First-principles data

pristine NiSi(010) in the Pnma setting with b as the smallest lattice parameter, Br atom (bonded to Si of the surface) of reacted HBr (split into Br (on Si) and H (on Si)), coverage 0.89 per nm²
functional: r2SCAN+rVV10
remark: the thin slab distorts; the surface is metastable, as it has a lower form; other products may be lower
bromine–silicon bond distance to the surface: 2.27 Å
height above the topmost non-hydrogen atom of the adsorbate-free surface: 2.2 Å